Computed values

Within DFT-r2SCAN, Ca2BeAl2Si3 in P3m1 is found to have an average vacancy-set energy of 1.88 eV.
rhombohedral Mo<sub>4</sub>Ni<sub>6</sub>AlSi in R-3m, no. 166 was studied in DFT-r2SCAN, where its average vacancy-set energy equals 2.26 eV.